First-principles data

compound, case, theory, average number of bonds anchoring the adsorbate to the surface [per molecule], mean molecule–substrate sulfur–ruthenium bond distance [angstrom]
(0001) face of bare ruthenium, "ordered monolayer of the thiol C6H6S (R-SH → RS* + ½ H2, R = phenyl), 3.97 molecules per nm², 2 per cell", rev-vdW-DF2, 3, 2.31